c-silicon, hydrogen diffusing interstitially, path: the lowest for long-range travel, charge -1 by HSE06 (remark: the same calculation in r2SCAN missed its lab check) => migration volume (positive if pressure raises the barrier) -0.6 Å³, slope of the migration barrier with tensile biaxial strain in the (001) plane 5 meV/%, slope of the migration barrier with tensile strain under uniaxial stress along [110] (minimum over orientations) -28 meV/%, slope of the migration barrier with tensile strain under uniaxial stress along [110] (maximum over orientations) 33 meV/%
gaseous chlorine monofluoride (ClF), F atom (bonded to Cl), isolated molecular species by r2SCAN+rVV10 => bond length F-Cl 1.63 Å